* amorphous 1:1:2 indium-gallium-zinc oxide, O atom (bonded to 1 In, 1 Ga and 1 Zn; 3.18 Å from the defect) at an O vacancy (charge 0; the missing O was bonded to 1 In, 1 Ga and 2 Zn; nearest metals Zn at 1.8 Å, Ga at 2.1 Å, In at 2.5 Å, Zn at 2.6 Å and Zn at 2.9 Å): LAK on r2SCAN geometries (remark: such values missed their lab check; a learned potential made the glass) ¹⁷O C_Q 4.20 MHz
* Ga2O3 in the amorphous state, O atom (bonded to 3 Ga; 2.89 Å from the defect) at an O vacancy (charge 0; the missing O was bonded to 3 Ga; nearest metals Ga at 1.5 Å, Ga at 1.6 Å, Ga at 2.5 Å, Ga at 3.3 Å and Ga at 3.3 Å): HSE06 on r2SCAN geometries (remark: such values missed their lab check; a learned potential made the glass) ¹⁷O C_Q 5.26 MHz
* a-InGaO (In:Ga = 1:1), O atom (bonded to 2 In and 1 Ga; 3.02 Å from the defect) at an O vacancy holding one H (charge -1; as H on metal; the missing O was bonded to 2 In and 1 Ga; nearest metals Ga at 1.7 Å, In at 2.3 Å, In at 2.4 Å, Ga at 3.1 Å and In at 3.2 Å): LAK on r2SCAN geometries (remark: such values missed their lab check; a learned potential made the glass; metals trap two of the electrons, and in HSE06 such forms are almost never as stable as charge +1) ¹⁷O C_Q 5.35 MHz
* amorphous InGaZnO4 (cooled at 270 K/ps), O atom (bonded to 2 In and 1 Ga; to 3 In and 1 Ga without the defect; 3.22 Å from the defect) at an O vacancy holding two H (charge +2; as one H on metal and a hydroxyl; the missing O was bonded to 2 In and 1 Ga; nearest metals Ga at 1.8 Å, In at 2.4 Å, Zn at 2.9 Å, In at 3.0 Å and In at 3.7 Å): LAK on r2SCAN geometries (remark: such values missed their lab check; a learned potential made the glass) ¹⁷O C_Q 3.83 MHz
* amorphous 2:3:1 indium-gallium-zinc oxide, O atom (bonded to 1 In, 2 Ga and 1 Zn; to 1 In and 2 Ga without the defect; 2.78 Å from the defect) at an O vacancy (charge 0; the missing O was bonded to 2 In, 1 Ga and 1 Zn; nearest metals Ga at 1.6 Å, In at 1.7 Å, Zn at 2.1 Å, In at 2.5 Å and In at 3.5 Å): LAK on r2SCAN geometries (remark: such values missed their lab check; a learned potential made the glass) ¹⁷O C_Q 3.17 MHz
* amorphous 3:2:1 indium-gallium-zinc oxide, O atom (bonded to 3 In and 1 Ga; 3.33 Å from the defect) at interstitial H (charge +1; as a hydroxyl; nearest metals Ga at 2.4 Å, In at 2.6 Å, Zn at 2.6 Å, Ga at 2.8 Å and In at 3.1 Å): LAK on r2SCAN geometries (remark: such values missed their lab check; a learned potential made the glass) ¹⁷O C_Q -2.09 MHz
* amorphous 4:1:1 indium-gallium-zinc oxide, O atom (bonded to 2 In and 2 Zn; 2.85 Å from the defect) at an O vacancy holding one H (charge -1; as H on metal; the missing O was bonded to 3 In and 1 Zn; nearest metals Ga at 1.7 Å, In at 1.7 Å, In at 2.5 Å, In at 2.9 Å and Zn at 3.2 Å): HSE06 on r2SCAN geometries (remark: such values missed their lab check; a learned potential made the glass; metals trap two of the electrons, and in HSE06 such forms are almost never as stable as charge +1) ¹⁷O C_Q 2.00 MHz
* amorphous In-Ga-Zn oxide (In:Ga:Zn = 2:2:1), O atom (bonded to 2 In and 1 Ga; 3.27 Å from the defect) at interstitial H (charge +1; as a hydroxyl; nearest metals In at 2.4 Å, In at 2.6 Å, Ga at 2.7 Å, In at 3.1 Å and In at 3.3 Å): LAK on r2SCAN geometries (remark: such values missed their lab check; a learned potential made the glass; includes a lasting rearrangement of the glass) ¹⁷O C_Q 4.49 MHz
* amorphous 1:2:1 indium-gallium-zinc oxide, O atom (bonded to 3 In and 1 Ga; 2.46 Å from the defect) at an O vacancy (charge 0; the missing O was bonded to 1 In, 2 Ga and 1 Zn; nearest metals Ga at 1.6 Å, In at 1.7 Å, Ga at 2.5 Å, Zn at 2.6 Å and In at 3.8 Å): HSE06 on r2SCAN geometries (remark: such values missed their lab check; a learned potential made the glass) ¹⁷O C_Q 1.78 MHz
* amorphous In-Ga-Zn oxide (In:Ga:Zn = 1:3:2), O atom (bonded to 1 Ga and 2 Zn; 2.99 Å from the defect) at an O vacancy holding one H (charge +1; as H on metal; the missing O was bonded to 2 Ga and 1 Zn; nearest metals Ga at 1.9 Å, Zn at 1.9 Å, Ga at 2.4 Å, Ga at 3.7 Å and Zn at 3.9 Å): LAK on r2SCAN geometries (remark: such values missed their lab check; a learned potential made the glass; the sign means little, as η is near 1) ¹⁷O C_Q 3.79 MHz
* a-GaZnO (Ga:Zn = 1:2), O atom (bonded to 1 Ga and 2 Zn; 3.87 Å from the defect) at interstitial H (charge -1; as a hydroxyl; nearest metals Zn at 2.3 Å, Zn at 2.4 Å, Ga at 2.6 Å, Ga at 2.6 Å and Ga at 2.9 Å): LAK on r2SCAN geometries (remark: such values missed their lab check; a learned potential made the glass; metals trap two of the electrons, and in HSE06 such forms are almost never as stable as charge +1) ¹⁷O C_Q 4.86 MHz
* amorphous 5:1:6 indium-gallium-zinc oxide, O atom (bonded to 2 Ga and 1 Zn at 1.83 to 1.95 Å), sample 2, generated by quenching, no defect introduced: r2SCAN with semicore states (remark: such values missed their lab check; a learned potential made the glass) ¹⁷O C_Q 4.91 MHz
* a-GaZnO (Ga:Zn = 2:1), O atom (bonded to 2 Ga and 1 Zn; 3.10 Å from the defect) at interstitial H (charge +1; as a hydroxyl; nearest metals Zn at 2.3 Å, Ga at 2.4 Å, Zn at 2.6 Å, Zn at 2.8 Å and Ga at 3.1 Å): LAK on r2SCAN geometries (remark: such values missed their lab check; a learned potential made the glass) ¹⁷O C_Q 4.62 MHz
* amorphous 4:2:3 indium-gallium-zinc oxide, O atom (bonded to 1 In, 1 Ga and 1 Zn; to 2 In, 1 Ga and 1 Zn without the defect; 3.17 Å from the defect) at an O vacancy (charge +2; the missing O was bonded to 2 In and 1 Zn; nearest metals Zn at 2.0 Å, In at 2.4 Å, In at 2.6 Å, In at 3.1 Å and Zn at 3.1 Å): HSE06 on r2SCAN geometries (remark: such values missed their lab check; a learned potential made the glass) ¹⁷O C_Q 1.49 MHz
* a-GaZnO (Ga:Zn = 1:1), O atom (bonded to 1 Ga and 2 Zn; 2.94 Å from the defect) at interstitial H (charge +1; as a hydroxyl; nearest metals Zn at 2.4 Å, Zn at 2.4 Å, Zn at 2.5 Å, Ga at 2.6 Å and Ga at 2.7 Å): r²SCAN (remark: such values missed their lab check; a learned potential made the glass; includes a lasting rearrangement of the glass) ¹⁷O C_Q 5.24 MHz, EFG asymmetry parameter η 0.58
* amorphous 10:1:1 indium-gallium-zinc oxide, O atom (bonded to 3 In at 2.09 to 2.21 Å), sample 1, generated by quenching, no defect introduced: HSE06 on r2SCAN geometries (remark: such values missed their lab check; a learned potential made the glass) ¹⁷O C_Q 4.44 MHz
* a-InGaO (In:Ga = 1:2), O atom (of a hydroxyl; neighbours Ga at 1.97 Å (which has 5 O), Ga at 1.99 Å (6 O); H at 0.970 Å; 0.97 Å from the defect) at interstitial H (charge +1; as a hydroxyl; nearest metals Ga at 2.5 Å, Ga at 2.5 Å, Ga at 2.7 Å, Ga at 3.3 Å and Ga at 3.5 Å): HSE06 on r2SCAN geometries (remark: such values missed their lab check; a learned potential made the glass) ¹⁷O C_Q -6.17 MHz, EFG asymmetry parameter η 0.41
* a-InGaO (In:Ga = 3:1), O atom (bonded to 3 In and 1 Ga; 2.76 Å from the defect) at an O vacancy (charge 0; the missing O was bonded to 3 In and 1 Ga; nearest metals Ga at 1.6 Å, In at 1.9 Å, In at 2.4 Å, In at 2.5 Å and In at 3.7 Å): HSE06 on r2SCAN geometries (remark: such values missed their lab check; a learned potential made the glass; the sign means little, as η is near 1) ¹⁷O C_Q 2.83 MHz
* amorphous 5:1:3 indium-gallium-zinc oxide, O atom (bonded to 2 In and 1 Zn; to 2 In and 2 Zn without the defect; 2.92 Å from the defect) at an O vacancy holding two H (charge 0; as two H on metals; the missing O was bonded to 3 In and 1 Zn; nearest metals In at 1.9 Å, In at 2.5 Å, In at 2.5 Å, Zn at 2.6 Å and In at 3.6 Å): HSE06 on r2SCAN geometries (remark: such values missed their lab check; a learned potential made the glass) ¹⁷O C_Q 5.16 MHz
* a-InGaO (In:Ga = 1:5), O atom (bonded to 3 Ga; 3.87 Å from the defect) at an O vacancy (charge +2; the missing O was bonded to 3 Ga; nearest metals Ga at 2.0 Å, Ga at 2.1 Å, Ga at 2.5 Å, In at 3.0 Å and Ga at 3.3 Å): LAK on r2SCAN geometries (remark: such values missed their lab check; a learned potential made the glass) ¹⁷O C_Q 6.19 MHz
* amorphous 3:1:2 indium-gallium-zinc oxide, O atom (bonded to 2 In and 2 Zn; 2.98 Å from the defect) at interstitial H (charge -1; as H on metal; nearest metals In at 1.8 Å, In at 2.0 Å, In at 2.8 Å, In at 3.0 Å and In at 3.4 Å): r²SCAN (remark: such values missed their lab check; a learned potential made the glass; usually not the lowest form at this charge; includes a lasting rearrangement of the glass) ¹⁷O C_Q -2.51 MHz, EFG asymmetry parameter η 0.32
* amorphous 3:1:1 indium-gallium-zinc oxide, O atom (bonded to 3 In; 3.84 Å from the defect) at an O vacancy (charge 0; the missing O was bonded to 4 In; nearest metals In at 1.9 Å, In at 2.0 Å, In at 2.6 Å, In at 2.6 Å and In at 3.6 Å): LAK on r2SCAN geometries (remark: such values missed their lab check; a learned potential made the glass) ¹⁷O C_Q -3.93 MHz
* amorphous 1:4:1 indium-gallium-zinc oxide, O atom (bonded to 3 Ga; 3.55 Å from the defect) at interstitial H (charge -1; as a hydroxyl; nearest metals Ga at 2.4 Å, In at 2.4 Å, Ga at 2.6 Å, Ga at 2.7 Å and Ga at 3.3 Å): LAK on r2SCAN geometries (remark: such values missed their lab check; a learned potential made the glass; metals trap two of the electrons, and in HSE06 such forms are almost never as stable as charge +1; includes a lasting rearrangement of the glass) ¹⁷O C_Q 3.96 MHz
* a-InZnO (In:Zn = 1:1), O atom (bonded to 1 In and 3 Zn; 3.29 Å from the defect) at interstitial H (charge +1; as a hydroxyl; nearest metals Zn at 2.2 Å, Zn at 2.3 Å, In at 2.4 Å, Zn at 2.8 Å and In at 2.9 Å): LAK on r2SCAN geometries (remark: such values missed their lab check; a learned potential made the glass) ¹⁷O C_Q -2.11 MHz
* a-GaZnO (Ga:Zn = 1:5), O atom (bonded to 4 Zn at 1.90 to 2.02 Å), sample 1, generated by quenching, no defect introduced: LAK on r2SCAN geometries (remark: such values missed their lab check; a learned potential made the glass) ¹⁷O C_Q 1.51 MHz
* amorphous 1:1:4 indium-gallium-zinc oxide, O atom (bonded to 1 In, 1 Ga and 2 Zn; 3.67 Å from the defect) at an O vacancy (charge +2; the missing O was bonded to 1 Ga and 3 Zn; nearest metals Zn at 2.2 Å, Zn at 2.4 Å, Ga at 2.4 Å, Zn at 2.6 Å and Ga at 3.1 Å): r²SCAN (remark: such values missed their lab check; a learned potential made the glass) ¹⁷O C_Q -4.15 MHz, EFG asymmetry parameter η 0.52
* a-InGaO (In:Ga = 2:1), O atom (bonded to 3 In and 1 Ga at 1.87 to 2.26 Å), sample 1, generated by quenching, no defect introduced: LAK on r2SCAN geometries (remark: such values missed their lab check; a learned potential made the glass) ¹⁷O C_Q -2.78 MHz
* amorphous In2O3, O atom (bonded to 3 In; 3.82 Å from the defect) at an O vacancy holding one H (charge +1; as H on metal; the missing O was bonded to 3 In; nearest metals In at 1.9 Å, In at 2.3 Å, In at 2.4 Å, In at 3.4 Å and In at 4.0 Å): r²SCAN (remark: such values missed their lab check; a learned potential made the glass) ¹⁷O C_Q 3.79 MHz, EFG asymmetry parameter η 0.38